Formula & System & Theory & Remark & ¹⁷O QCC (C_Q) [MHz] & Electric-field-gradient (EFG) asymmetry η \\
\hline
amorphous indium-zinc oxide (1:5 In:Zn) & O atom (bonded to 2 In and 2 Zn; 2.93 Å from the defect) at an O vacancy (charge 0; the missing O was bonded to 2 In and 2 Zn; nearest metals In at 1.7 Å, Zn at 1.9 Å, Zn at 2.1 Å, In at 2.9 Å and Zn at 3.2 Å) & DFT-r2SCAN & such values missed their lab check; a learned potential made the glass; it may ionize in a larger cell & -2.66 & 0.85 \\
amorphous gallium-zinc oxide (2:1 Ga:Zn) & O atom (bonded to 2 Ga and 1 Zn; to 3 Ga without the defect; 3.63 Å from the defect) at interstitial H (charge -1; as a hydroxyl; nearest metals Ga at 2.4 Å, Zn at 2.5 Å, Ga at 2.7 Å, Zn at 2.8 Å and Ga at 2.9 Å) & DFT-r2SCAN & such values missed their lab check; a learned potential made the glass; metals trap two of the electrons; includes a lasting rearrangement of the glass & 3.33 & 0.33 \\